Simulation summary

Cs2BiVO6 in P21/m / HSE / calculated least direct gap 3.28 eV